DFT results

Compound  Space group  System  expt.  Functional  Remark  Result
Zn₁₂SbAs₇O₂₄  P1  -  -  SevenNet-0+D3(BJ) (machine-learned potential)  -  bulk elastic modulus 24 GPa
In₂GaP₂As  Pm  neutral missing Ga atom (VGa) (next to 1 As and 3 P), 24-atom supercell, referenced to the pure elements  -  r2SCAN  doubtful  formation energy 4.30 eV
CaPdNi₃B  P6/mmm  Al incorporated on the B sublattice (AlB), substitution level 1/6  -  r2SCAN  -  energy of substitution 1.47 eV
Ag2CdGeS4  Pmn21  Bi substituting for Ge, 1 in 4  undoped Ag2CdGeS4 (orthorhombic): band gap 2.32 eV  HSE06  -  calculated largest E_g near the Fermi energy 0.895 eV; calculated highest occupied to lowest unoccupied eigenvalue gap 0.561 eV; net magnetic moment of the simulation cell (spin only) 1 μB; largest on-site spin moment 0.181 μB
V2CrCo  P4/mmm  -  -  PET-OMat-S (machine-learned potential)  -  lowest optical-branch frequency at the BZ center (negative for an imaginary mode) 157.9 cm^-1
Pt₅Se₈Te₂  P3m1  As incorporated on the Se sublattice (AsSe) (site 5 of 8), substitution level 1/24  -  HSE06+D3(BJ)  -  DOS within ~0.4 eV of E_F 0.201 states/eV per atom
CdZn₃Se₂Te₂ (112̄0)  R3m  10.5 Å thick film  -  PBEsol  -  E_vac − E_CBM 3.92 eV
Ti₆PtAu  Pm3̄  neutral missing Au atom (VAu), 32-atom supercell, referenced to the pure elements  -  HSE06  doubtful: it includes the strain energy of another functional's geometry  formation energy 4.12 eV
MgHfO3  R-3  -  -  LDA  doubtful  hole conductivity effective mass (directional harmonic mean) 2.072 m_e
SnTe (tin telluride)  P6₃/mmc  (112̄0) face, 10.8 Å thick film  -  HSE06  -  DOS within ~0.2 eV of E_F 0.127 states/eV per atom
Au  Im-3m  Co substituting for Au, 6.25% Co  -  PBEsol+DMFT  -  largest lasting magnetic moment of any d shell in the paramagnetic regime 1.921 μB; max. instantaneous d moment 1.995 μB
SrLaPt₂P₂  P6₃/mmc  neutral O interstitial (Oᵢ), 36-atom supercell, referenced to the pure elements  -  r2SCAN  -  formation energy -2.92 eV